{"formula": "dried amorphous SiO2 substrate with exposed, strained silicon sites and 1.4 × 10¹⁴ free OH groups per cm²", "case": "Cl atom (in Cl5Ta; bonded to Ta, and to Si of the surface) of reacted TaCl5 (inserted into a surface Si-O bond), adsorption density 0.69 nm⁻²", "xc": "r2SCAN+rVV10", "remark": "one small patch, and a learned potential made the glass; the surface is metastable, as it has a lower form; other products may be lower", "internuclear distance of the chlorine-tantalum bond [Å]": 2.74, "Cl–Si bond length to the surface [Å]": 2.08, "vertical distance above the highest heavy atom of the adsorbate-free surface [Å]": 0.7}
{"formula": "the gas-phase dissociative ionization e⁻ + VO(OH)2 → V(OH)2⁺ + O + 2 e⁻", "xc": "PBE0-D3(BJ)//ωB97X-D3(BJ)", "remark": "not checked against measurements", "0 K thermochemical limit for the reaction [eV]": 13.33}
{"formula": "OH-terminated m-ZrO2(-111) (4.5 bridging OH nm⁻²)", "case": "surface O atom (bonded to 2 H and Zr; donating an H bond to O; 0.5 Å above the adsorbate-free surface's top heavy atom) beside reacted EtCOOH (split into C3H5O2 (on Zr) and H (on O)), adsorption density 0.75 nm⁻²", "xc": "HSE06 ΔSCF on r2SCAN+rVV10 geometries", "remark": "its lab check passed, but had no case like this; other products may be lower", "BE(O 1s) relative to E_vac of the surface prior to adsorption (single-line experimental calibration) [eV]": 537.60, "XPS chemical shift of O 1s from the substrate component [eV]": 2.97}
{"formula": "amorphous InGaZnO4 with 6.9 OH per nm²", "case": "C atom (bonded to 2 H, O and C; one of 4 alike) of intact adsorbed Si(OEt)4, coverage 0.86 per nm²", "xc": "PBEsol ΔSCF on r2SCAN+rVV10 geometries", "remark": "its lab check passed, but had no case like this; one small patch, and a learned potential made the glass; the surface is metastable, as it has a lower form; partly dissociated, with a bond stretched by over 18%; a bond of the surface opens", "BE(C 1s) relative to E_vac of the surface prior to adsorption (single-line experimental calibration) [eV]": 290.88}
{"formula": "H segregated to the coincidence interface between Ru(0001) and TiN(001)", "case": "1 solute per 1.01 nm², 16:11 surface unit cell match, twist angle 4.3°, TiN strain 3.1% and -0.2%", "xc": "RPBE", "remark": "not checked against measurements; an idealized interface, with no sites tried inside the TiN", "E_seg,min (from a bulk Ru interstitial site, negative if bound) [eV]": -0.13}
{"formula": "a 3-atom Ta cluster on Si(111), with one H on each top Si atom", "case": "lowest form found, including any reaction with the surface", "xc": "r2SCAN+rVV10", "remark": "it reacts with the surface, and a lower structure may well be missing", "r_min(Ta-Ta) within the cluster [Å]": 2.58, "d_min(H_surf) [Å]": 1.78, "Hirshfeld net spin population N↑ − N↓ of the cluster [μ_B]": 0.7, "cluster–support adhesion energy, E_adh (gas-phase cluster fixed in the adsorbed geometry as reference, positive for binding) [eV]": 9.85}
{"formula": "4H-SiC", "case": "O_i-H_i pair, 4H polytype, charge +1, on the C site with 4 Si at 1.88 to 1.90 Å, atom: Si with 1 O at 1.75 Å and 3 C at 1.82 to 1.86 Å, 1.7 Å from the defect", "xc": "r2SCAN", "net Bader charge on Si in the ground state [e]": 2.82, "change in Si Bader charge relative to the perfect crystal [e]": 0.09}
{"formula": "star-C4 adsorbed on Al-terminated γ-TiAl(110)", "case": "star-C4: three bare carbon atoms around a fourth", "xc": "RPBE//rev-vdW-DF2", "remark": "the same calculation in rev-vdW-DF2 missed its lab check", "energy of formation from CH4(g) and H2(g) [eV]": 6.73}
{"formula": "beta-Ga2O3", "sg": "C2/m, No. 12", "case": "H_i-C_O pair, charge -1, at a 3-fold site of O, Cs symmetry, local vibrational mode: the highest of 4, mainly a stretch of C-H", "xc": "r2SCAN", "H→D isotope shift of the defect's harmonic vibrational frequency [1/cm]": -850.1, "harmonic H/D frequency ratio with the defect's H replaced by D": 1.366, "harmonic vibrational frequency shift on substituting ¹³C for the defect's ¹²C [1/cm]": -8.6}
{"formula": "splitting of Al(CH3)2ClI* into Al(CH3)ClI* and CH3* on the Al3Ta(110) surface with aluminum as the outermost layer", "xc": "harmonic transition-state theory on RPBE//rev-vdW-DF2", "remark": "the barrier may be too low, as DFT didn't follow the whole path", "log10(k_1/s⁻¹), forward step, T = 200 °C": -0.4, "log10(k_1/s⁻¹), forward step, T = 300 °C": 1.7, "log10(k_1/s⁻¹), forward step, T = 400 °C": 3.2, "log10(k_rev/s⁻¹) at 300 °C, per site at unit coverages": -0.8}
{"formula": "reaction Ru(EtCp)2* → Ru(cyclo[C(CHCH3)CHCHCHCH])(EtCp)* + H* on Ru(0001) precovered with 3.8 NH per nm²", "case": "surface cell area 1.59 nm²", "xc": "r2SCAN+rVV10//rev-vdW-DF2", "remark": "the same calculation in rev-vdW-DF2 missed its lab check on clean surfaces' barriers", "forward barrier E_a,fwd, referenced to the adsorbed reactant [eV]": 0.61, "ΔE_a,app (covered − clean), with gas-phase reference states [eV]": 0.75}
{"formula": "Ruddlesden-Popper Ba3Hf2O7", "case": "(001) film at 0% biaxial strain, space group I4/mmm, the ideal Ruddlesden-Popper cell's axes a ≤ b", "xc": "r2SCAN+rVV10", "remark": "not checked against measurements; from finite fields, so perhaps 2-3% low", "optical dielectric constant ε_opt (E ∥ a)": 4.14, "ε_∞ along b": 4.14, "high-frequency dielectric constant along c": 4.20}
{"formula": "an O vacancy holding one H in amorphous In-Ga-Zn oxide (In:Ga:Zn = 5:1:3)", "case": "charge +1, with H bonded to Zn at 1.63 Å, Zn at 1.73 Å, and 2.48 Å from the nearest O", "xc": "r2SCAN", "remark": "a learned potential made the glass; this method's wavenumbers just missed their lab check", "top harmonic frequency among the H vibrations [1/cm]": 1636, "Bader charge on H [e]": -0.45}
{"formula": "SiO2 on 4H-SiC(11-20)", "case": "C atom (bonded to 3 Si at 1.79 to 1.81 Å; 0.0 Å from the defect's centre; 0.8 Å into the 4H-SiC from the interface) at a C dangling bond (backed by three Si) (charge -1; 0.8 Å into the 4H-SiC from the interface) in a stack", "xc": "HSE06", "remark": "one small model of the interface", "C IAO charge (ground state) [e]": -1.22}
{"formula": "the reaction CH3C(CH2)CH3* → CH3C(CH2)CH2* + H* on Mo(321)", "xc": "optB88-vdW//rev-vdW-DF2", "remark": "the same calculation in rev-vdW-DF2 missed its lab check", "forward barrier E_a,fwd, referenced to the adsorbed reactant [eV]": 0.33, "transition-state energy referenced to the vapour-phase reactant [eV]": -1.34}
{"formula": "PtAl", "sg": "P213, No. 198", "case": "Cl_i center", "xc": "RPBE", "remark": "not checked against measurements; a host atom left its site as it relaxed; may not be converged with the cell's size", "E_f − E_f,min for Cl sites, Pt-rich limit bounded by zero native defect formation energy [eV]": 2.82, "E_f − E_f,min for Cl sites, Al-rich limit bounded by zero native defect formation energy [eV]": 3.79, "defect formation energy relative to the lowest-energy Cl site, with chemical potentials halfway between their extremes [eV]": 2.91}
{"formula": "wurtzite AlN", "sg": "P63mc, No. 186", "case": "As_Al center, charge -1, spin 1/2, about Cs symmetry, nucleus: Al with 4 N at 1.82 to 1.91 Å, 3.43 Å from the atom with the most spin", "xc": "HSE06", "remark": "this charge is never the stable one; the isotropic part lacks core polarization", "smallest-magnitude principal value of the ²⁷Al hyperfine tensor [MHz]": -4.22, "intermediate-magnitude principal value of the ²⁷Al hyperfine tensor [MHz]": -6.90, "largest-magnitude principal component of A(²⁷Al) [MHz]": -7.81}
{"formula": "dissociation of adsorbed CH3CHCHC(CH3)O into CH3CCHC(CH3)O* and H* on Al-terminated RuAl(100)", "xc": "RPBE//rev-vdW-DF2", "forward barrier E_a,fwd, referenced to the adsorbed reactant [eV]": 1.23, "transition-state energy referenced to the vapour-phase reactant [eV]": -0.37}
{"formula": "wurtzite GaN doped with 12.5% Sc on the cation sites", "case": "zero external stress, random alloy modelled by one Ga42Sc6N48 SQS", "xc": "r2SCAN", "remark": "not checked against measurements", "electromechanical coupling factor kt² [%]": 3.0}
{"formula": "hydroxylated monoclinic HfO2(-111), with 2.3 terminal OH and 2.3 bridging OH per nm²", "case": "N atom (bonded to 2 C and Hf, and to Hf of the surface; one of 2 alike) of intact adsorbed Hf(NMe2)4, coverage 0.76 per nm²", "xc": "PBEsol ΔSCF on r2SCAN+rVV10 geometries", "remark": "its lab check passed, but had no case like this; at best metastable, as a reacted form is lower", "BE(N 1s) relative to E_vac of the surface prior to adsorption (single-line experimental calibration) [eV]": 402.93}
{"formula": "Al3Sc", "sg": "Pm-3m", "case": "C trapped at a vacancy of Al, C next to 3 Al and 2 Sc, including the vacancy's formation, C taken from diamond, removed Al referred to the pure element", "xc": "r2SCAN+rVV10 on rescaled r2SCAN geometries", "remark": "not checked against measurements", "solution energy E_sol excluding zero-point energy [eV]": 2.45}
{"formula": "hydroxylated rutile SnO2(110), with 4.7 terminal OH and 4.7 bridging OH per nm², after adsorbing 3.1 HF per nm²", "case": "1.29 nm² surface cell", "xc": "r2SCAN+rVV10", "remark": "sensitive to the slab's thickness", "vacuum-level shift ΔE_vac from the unmodified surface, with the slab-interior potential as reference [eV]": -0.09}
{"formula": "N at the coincidence interface of Mo(110) with N-terminated wurtzite AlN(000-1)", "case": "1 solute per 0.84 nm², 6:5 surface unit cell match, twist angle 19.5°, AlN strain 1.4% and -0.6%", "xc": "RPBE", "remark": "the same calculation in r2SCAN missed its lab check; an idealized interface, with no sites tried inside the AlN", "Rice-Wang embrittlement energy per solute atom, signed negative for embrittlers and positive for cohesion enhancers, solute ending up on the Mo fracture surface [eV]": -0.96}
{"formula": "amorphous HfO2 on monolayer WSe2", "case": "Hf atom (bonded to 5 O at 1.96 to 2.18 Å; 1.6 Å into the amorphous HfO2 from the interface) in a stack", "xc": "HSE06 ΔSCF on HSE06+D3(BJ) geometries", "remark": "atoms' shifts narrowly missed their lab check; one small model of the interface; the frozen core made Hf's shifts 21% too large in test molecules", "Hf 4f core-electron binding energy shift (ΔCEBE), with the a-HfO2 interior average set to zero [eV]": 0.10}
{"formula": "the second intermediate in the aqueous oxidation of the In-As bond of In(OH)2(H2O)-AsH2 (a cluster model of InAs) by H2O2", "case": "3 further explicit waters, etchant at 1 mol/L, multistep oxidation; at this point: with the bond whole and no new group other than water on the metal after the oxidant has split", "xc": "B3LYP-D4/C-PCM", "In(central)–As(leaving) bond length [Å]": 2.839}
{"formula": "the gas-phase reaction AlBr3 + HF → AlFBr2 + HBr", "xc": "transition-state theory on r2SCAN-D4//PBE0-D3(BJ)", "remark": "not checked against measurements; the saddle lies below the separated products; the reactants first form a complex; the barrier from the reactants' complex may be much higher; at the collision or kT/h limit", "base-10 logarithm of the per-molecule reaction rate in s⁻¹ at 200 °C and p(co-reactant) = 100 Pa": 6.9, "base-10 logarithm of the per-molecule reaction rate in s⁻¹ at 300 °C and p(co-reactant) = 100 Pa": 6.9, "base-10 logarithm of the per-molecule reaction rate in s⁻¹ at 400 °C and p(co-reactant) = 100 Pa": 6.9}
{"formula": "the first transition state in the aqueous cleavage of the Si-N bond of Si(OH)3-NHSiH3 (a cluster model of silicon nitride) by OH⁻", "case": "3 further explicit waters, etchant at 1 mol/L, associative path; at this point: Si-O forms", "xc": "B3LYP-D4/C-PCM", "Si(central)–N(leaving) bond length [Å]": 1.714, "modulus of the imaginary frequency ω_i [1/cm]": 160, "r(Si–O, forming) [Å]": 2.453, "bond angle between the attacking and departing groups [deg]": 81}
{"formula": "IrCl2(OH)⁺ → IrCl2⁺ + OH (gas phase)", "xc": "ωB97M-V//ωB97X-D3(BJ)", "remark": "not checked against measurements", "E_diss at 0 K [eV]": 3.31}
{"formula": "Ru(0001) (bare) versus SiOCH, represented by methylated amorphous SiO2 with 2.8 Si–CH3 and 1.4 OH per nm²", "case": "initial uptake of bis(cyclopentadienyl)ruthenium after the inhibitor butylphosphonic acid (100 Pa; a layer with a one-molecule gap in each cell wherever it stays, which leaves SiOCH with none), precursor partial pressure 10 Pa", "xc": "transition-state theory on r2SCAN+rVV10 (no better than guessing on published processes)", "remark": "this method missed its lab check on sticking probabilities; first steps on ideal surfaces, not a film's selectivity; one patch of a glass that a learned potential made; the slab may have a lower form; this approach missed its lab check on selectivity; uptake on Ru(0001) is rough; uptake on SiOCH may be too low", "log10(R_Ru(0001)/R_SiOCH) for uptake at 150 °C": 3.7, "log10(R_Ru(0001)/R_SiOCH) for uptake at 250 °C": 2.1}
{"formula": "SiCl-covered Si-terminated Mo3Si(110)", "case": "surface cell area 1.35 nm²", "xc": "RPBE//rev-vdW-DF2", "remark": "not checked against measurements", "integral formation energy per adsorbate at 0.7 nm⁻² coverage, vs. SiH4(g), HCl(g) and H2(g) [eV]": -1.09, "integral formation energy per adsorbate at 3.0 nm⁻² coverage, vs. SiH4(g), HCl(g) and H2(g) [eV]": -1.14, "integral formation energy per adsorbate at 4.4 nm⁻² coverage, vs. SiH4(g), HCl(g) and H2(g) [eV]": -1.05, "integral formation energy per adsorbate at 5.9 nm⁻² coverage, vs. SiH4(g), HCl(g) and H2(g) [eV]": -0.93, "integral formation energy per adsorbate at 7.4 nm⁻² coverage, vs. SiH4(g), HCl(g) and H2(g) [eV]": -0.79, "integral formation energy per adsorbate at 8.9 nm⁻² coverage, vs. SiH4(g), HCl(g) and H2(g) [eV]": -0.60}
{"formula": "the reaction SiH3CH3* → CH3* + SiH3* on Ni-terminated δ-Ni2Si(100) (axes b < a < c)", "xc": "rev-vdW-DF2", "remark": "this method missed its lab check; it probably has a faster way to split; an earlier saddle may be higher", "forward barrier E_a,fwd, referenced to the adsorbed reactant [eV]": 0.93, "transition-state energy referenced to the vapour-phase reactant [eV]": -0.87}
{"formula": "the aqueous cleavage of the Ge-Si bond of Ge(SiH3)(OH)2-SiH3 (a cluster model of SiGe) by HF2⁻", "case": "2 further explicit waters, etchant at 1 mol/L, associative path", "xc": "r2SCAN-D4/SMD//B3LYP-D4", "remark": "this method missed its lab check; ωB97M-V's barriers for Ge and SiGe are far above those from measured etch rates", "ΔG‡ at 25 °C (maximum rise in G from the reactants or any prior minimum) [kJ mol⁻¹]": 131.9, "base-10 logarithm of the per-bond Eyring rate in s⁻¹ at 25 °C and an etchant concentration of 1 mol L⁻¹": -10.3}